Simulation summary

With PBE+D3(BJ), we obtain for WS₂ (P6₃/mmc) an electron effective mass m* of 0.50 m_0.

Calculations on InGaAl₂AsP₂Sb (Pm) (2 + 2 superlattice) with DFT-PBEsol (remark: doubtful: the gap is so narrow that the bands may be inverted) yield an electron effective mass m* of 0.13 m_0.

Calculations on Al2SbAs (Pmc21) (1 + 1 superlattice) with PBE+D3(BJ) yield an electron effective mass m* of 0.17 m_0.

With DFT-PBEsol, we obtain for AlGaO₃ (Cm) (2 + 2 superlattice) an electron effective mass m* of 0.42 m_0.

Calculations on Zn2Cd2S2TeSe (P-421m) (2 + 2 superlattice) with DFT-PBE yield an electron effective mass m* of 0.09 m_0.

Calculations on SnGeSTe (Pmc2₁) with DFT-r2SCAN yield an electron effective mass m* of 0.39 m_0.

Calculations on Cs2AgAuO2 (Amm2) (2 + 2 superlattice) with DFT-PBEsol yield an electron effective mass m* of 1.03 m_0.

Calculations on CeHfO₄ (P4/mmm) (1 + 1 superlattice) with DFT-PBE yield an electron effective mass m* of 3.50 m_0.